Simulation summary

β-V2O5 [P21/m] | r2SCAN+D3(BJ) | energy of formation: -2.47 eV/atom; vs experiment: V2O5 (orthorhombic, Pmmn): formation enthalpy = -1551 kJ/mol (298 K)
Ga7P5As2 [I-4m2] | MS-PBEl (remark: doubtful: it includes the strain energy of another functional's geometry) | energy of formation: -0.38 eV/atom
SrAuCuGe2 [I-4m2] | PBEsol | energy of formation: -0.47 eV/atom
K4NiPdS4 [C2/m] | HSE06 | energy of formation: -1.03 eV/atom
Ta2Mo5 [I4/mmm] | vdW-DF3-opt1 | energy of formation: -0.15 eV/atom
TiSnPtS6 [P3m1] | SCAN (remark: doubtful: it includes the strain energy of another functional's geometry) | energy of formation: -0.83 eV/atom
Cr2S3Se [P3m1] | LDA (remark: doubtful: it includes the strain energy of another functional's geometry) | energy of formation: -0.78 eV/atom
VFeCoGe [P4mm] | PBEsol | energy of formation: -0.20 eV/atom
LaIrSn2 [Cmcm] | PBEsol | energy of formation: -0.70 eV/atom
Ag2MgSnSTe3 [Cc] | r2SCAN | energy of formation: -0.44 eV/atom
SnS2O8 [C2/m] | rev-vdW-DF2 | energy of formation: -1.36 eV/atom; vs experiment: SnS2O8 (phase not stated): formation enthalpy = -389.4 kcal/mol (298 K)
ZnHg3S2Se2 [Fmm2] | HSE06 | energy of formation: -0.41 eV/atom
RuRhCo2Al4 [I4/mmm] | r2SCAN | energy of formation: -0.76 eV/atom
Nb2VAu2 [I4/mmm] | HSE06 | energy of formation: -0.16 eV/atom
BaSeBr [Immm] | r2SCAN+D4 (remark: doubtful: it includes the strain energy of another functional's geometry) | energy of formation: -2.17 eV/atom
WCu2Al [P4/mmm] | RPA@r2SCAN | energy of formation: 0.08 eV/atom
Cd4Hg3Se3Te4 [R3m] | PBEsol | energy of formation: -0.33 eV/atom
C11H24Cl6In2Te2 [P-1] | LDA (remark: doubtful: it includes the strain energy of another functional's geometry) | energy of formation: -0.36 eV/atom
BaRu2SbP [I4mm] | PBEsol | energy of formation: -0.70 eV/atom
ReNiSn [F-43m] | PET-OMat-S (machine-learned potential) | energy of formation: 0.52 eV/atom
Pb4S3Se [Amm2] | rev-vdW-DF2 | energy of formation: -0.60 eV/atom
HgZn3S3Te [R3m] | r2SCAN | energy of formation: -0.63 eV/atom
Hf2MoSe3Te3 [P3m1] | r2SCAN+rVV10 | energy of formation: -0.95 eV/atom
CrFe5Al2 [I4/mmm] | MS1 (remark: doubtful: it includes the strain energy of another functional's geometry) | energy of formation: -0.12 eV/atom